* bare Ir(111) surface, surface Ir atom (bonded to 9 Ir, and to C of the adsorbate; 0.1 Å above the adsorbate-free surface's top heavy atom) beside intact adsorbed CF3COOH, 0.98 nm⁻² coverage: PBEsol ΔSCF on r2SCAN+rVV10 geometries (remark: its lab check passed, but had no case like this) core-level Ir 4f7/2 binding energy (from the Fermi level, calibrated to one measured line) 60.49 eV, core-level Ir 4f7/2 binding-energy shift (relative to the substrate's own line) -0.31 eV